ordered Cd<sub>0.6</sub>Zn<sub>0.4</sub>O (R-3m), neutral v<sub>Cd</sub> defect (site 1 of 2), 30-atom cell | DFT (PBEsol) | mean outward shift of the defect site's first shell of neighbours: 0.160 Å | largest shift of a host atom: 0.165 Å
Ge3H, sheet, with F for the outermost H | PBE+D3(BJ) | electron affinity: 6.99 eV
strontium titanium oxide (P4/mbm), F<sub>O</sub> defect (site 2 of 2), 1 in 18 | vdW-DF-C09 (remark: doubtful) | net spin moment of the cell: 0.013 μB | largest spin moment on one atom: 0.003 μB
ordered W<sub>0.25</sub>Mo<sub>0.75</sub>Se<sub>2</sub> (Pmm2), Nb<sub>Mo</sub> defect (site 1 of 3), 1 in 6 | r2SCAN meta-GGA (remark: doubtful: it includes the strain energy of another functional's geometry) | substitution energy: -0.57 eV
Mg<sub>2</sub>TiGeO<sub>6</sub> (R3), Bi<sub>Mg</sub> defect (site 1 of 2), 1 in 8 | vdW-DF-C09 (remark: doubtful: it includes the strain energy of another functional's geometry) | substitution energy: 6.04 eV
BiSbTe<sub>3</sub> (R3m) | PBE+D3(BJ) | volume: 32.5 Å³ per atom
WNbTe4 (P-6m2, No. 187), neutral tungsten vacancy (VW), 24-atom supercell | rev-vdW-DF2 | density of states within about 0.4 eV of the Fermi level: 0.730 states/eV per atom
ordered In<sub>2</sub>S<sub>2.5</sub>Se<sub>0.5</sub> (C2), neutral Se<sub>S</sub> defect (site 3 of 3), 40-atom cell | r2SCAN meta-GGA | mean outward shift of the defect site's first shell of neighbours: 0.068 Å | largest shift of a host atom: 0.104 Å